Calculated properties

Hf substituting for Zr at the 180° domain wall on (010) in ferroelectric orthorhombic (Pca2_1) ZrO₂ (tetragonal motif maintained across the boundary, polar layers not offset, defect with charge 0 at (0, 0, 0) in the paraelectric parent cell, 54 Å² of boundary per defect) was studied in r2SCAN+rVV10 (remark: not checked against measurements), where its trapping energy of the defect at the domain wall, positive if attractive equals 0.003 eV and its abs(ΔE) between the two domains equals 0.000 eV.
a shorted capacitor of polar (Pca21) Hf0.5Zr0.5O2 (001) between Ti-ended TiN(111) electrodes (8 cation planes thick, ordered alloy, rock-salt TiN strained to fit the film, abrupt single-domain model, polarization counted from cubic fluorite, with Ti in place of all the outermost cations at its top interface) was studied in PBEsol on r2SCAN+rVV10 geometries (remark: not checked against measurements; sensitive to spin), where its shift in the average of the top and bottom electron barriers on switching the polarization from down to up equals -0.08 eV.
Within B3LYP-D4/C-PCM, the second intermediate in the aqueous cleavage of the Si-O bond of Si(OPO(OH)2)(OSiH3)2-OSiH3 (a cluster model of SiO2) by HF (3 further explicit waters, etchant at 1 mol/L, associative path; at this point: adduct) is found to have an internuclear distance of the scissile Si–O bond to the leaving group of 1.882 Å, an interatomic distance between Si and F in the new bond of 1.721 Å and an angle of the new bond relative to the bond to the leaving group of 177 deg.
Within PBE0-D3(BJ)//ωB97X-D3(BJ), the prereaction complex for Si(OCH₃)₃(CH₂CH₂CH₃)(g) + C₆H₅OH(g) → Si(OCH₃)₂(OC₆H₅)(CH₂CH₂CH₃)(g) + CH₃OH(g) (singlet; second reactant: a molecular model of a phenolic hydroxyl; surface modeled: an oxidised carbon mask, or a resist) (remark: not checked against measurements) is found to have a relative enthalpy at 298 K (vs. separated reactants) of -39.7 kJ mol⁻¹.
Within rev-vdW-DF2, SiH3SiH2 adsorbed on Si-terminated C54-TiSi2(111) precovered with 17.6 Ti per nm² (1.36 nm² cell) (remark: an adsorbate has partly split) is found to have a shortest adsorbate-to-substrate Si–Ti bond distance of 2.51 Å, a shortest adsorbate-to-substrate H–Ti bond distance of 1.93 Å, a longest Si-H bond length in the adsorbate of 1.65 Å and an intra-adsorbate Si–Si bond length of 2.85 Å.
Within ωB97M-V//ωB97X-D3(BJ), gaseous GaH(OH2) (name: aquahydridogallium) is found to have a ground-state multiplicity of 1.
the reaction Ir(Cp)* → Ir* + (Cp)* on Ir(111) was studied in harmonic transition-state theory on RPBE//rev-vdW-DF2 (remark: DFT didn't follow the whole path), where its log10 of the rate constant of the forward reaction in s⁻¹ at 200 °C equals -8.7, its log10 of the rate constant of the forward reaction in s⁻¹ at 300 °C equals -5.4, its log10 of the rate constant of the forward reaction in s⁻¹ at 400 °C equals -3.0 and its log10 of the backward rate constant in site⁻¹ s⁻¹ at 300 °C and unit coverages equals 7.3.
perovskite CaTiO3 with 1 Si for Ti in 8 formula units (stress-free, space group P-1) was studied in DFT-PBEsol (remark: not checked against measurements), where its calculated E_gap equals 2.4 eV.
A Si atom (in C4H13NSi2; bonded to N and C, and to 3 Rh of the surface) of reacted SiMe3(NHSiMe3) (split into C4H13NSi2 (on Rh) and 2 × CH3 (on Rh)) on clean (111) surface of rhodium (surface concentration Γ = 1.01 nm⁻²) was studied in PBEsol ΔSCF on r2SCAN+rVV10 geometries (remark: not checked against measurements; other products may be lower), where its core-level Si 2p3/2 binding-energy shift (relative to Si bonded to N and 3 C in gaseous SiMe3(NHSiMe3), after adding the adsorbate-free surface's work function) equals -0.51 eV.
SiCl on Si-terminated Mo₅Si₃(110) was studied in rev-vdW-DF2, where its q_Bader(ads) equals -0.09 e, its adsorbate-induced work function change, one adsorbate per 1.01 nm² equals 0.02 eV and its largest harmonic frequency of the adsorbed species equals 580 cm⁻¹.
Within hybrid DFT (HSE06), interstitial N in MgO (Fm-3m) (in the lowest form on its migration path) (remark: a rival form or path lies close; not checked against measurements) is found to have a relaxation volume (charge state -1, electron reservoir at the VBM) of 17.9 Å^3 and a relaxation volume for q = -1, EF at the CBM of 7.6 Å^3.
tetragonal (P42/nmc) Hf0.5Zr0.5O2 with Si on 9.38% of the cation sites (stress-free, one quasi-random Zr15Hf14Si3O64 cell) was studied in DFT (LDA) (remark: the same calculation in r2SCAN+rVV10 missed its lab check; the tetragonal cell is distorted, and is tetragonal only on average; the cell is held, and may deform if free), where its mean static relative permittivity at constant strain equals 38.3, its smallest principal value of εr^S (static) equals 19.1, its middle eigenvalue of the static dielectric tensor at fixed strain equals 35.6 and its maximum principal value of the clamped static dielectric tensor (constant strain) equals 60.2.